DFT results

Sr4Ga2Si5 (P2/m) by r2SCAN -> number of electrons in occupied 4s states per Ga atom 1.1, E_F-referenced center of mass of the occupied Ga 4s partial DOS -7.14 eV, number of electrons in occupied 4p states per Ga atom 2.6, E_F-referenced center of mass of the occupied Ga 4p partial DOS -2.90 eV, number of electrons in occupied 3p states per Si atom 3.3, E_F-referenced center of mass of the occupied Si 3p partial DOS -2.38 eV
K3RbCs4Br8 (R-3m, no. 166) by r²SCAN+rVV10 -> number of electrons in occupied 5p states per Cs atom 6.0, band center ε_5p − E_VBM of occupied Cs states -6.35 eV, number of electrons in occupied 4p states per Rb atom 6.0, band center ε_4p − E_VBM of occupied Rb states -8.59 eV, number of electrons in occupied 3p states per K atom 6.0, band center ε_3p − E_VBM of occupied K states -11.47 eV
Al3LaGe3 (R-3, no. 148) by r2SCAN -> number of electrons in occupied 4s states per Ge atom 1.3, E_F-referenced center of mass of the occupied Ge 4s partial DOS -8.56 eV, number of electrons in occupied 4p states per Ge atom 3.1, E_F-referenced center of mass of the occupied Ge 4p partial DOS -2.72 eV
Cd(CH4N2S)2(SCN)2·2H2O (P-1, no. 2) by r²SCAN+rVV10 -> number of electrons in occupied 4d states per Cd atom 10, band center ε_4d − E_VBM of occupied Cd states -7.18 eV, number of electrons in occupied 2p states per C atom 2.0, band center ε_2p − E_VBM of occupied C states -4.85 eV, number of electrons in occupied 2p states per O atom 5.0, band center ε_2p − E_VBM of occupied O states -4.54 eV